Computed values

harmonic transition-state theory on RPBE//rev-vdW-DF2 run on elementary step cyclo[C(CHCH₃)CHCHCHCHCH]* → cyclo[C(CHCH₂)CHCHCHCHCH]* + H* on the Ru(0001) surface finished: lg(k_fwd/s⁻¹) at 200 °C = 5.8, lg(k_fwd/s⁻¹) at 300 °C = 7.1, lg(k_fwd/s⁻¹) at 400 °C = 8.0, log10 of the site-normalized backward rate constant in s⁻¹ at unit coverages, 300 °C = 5.3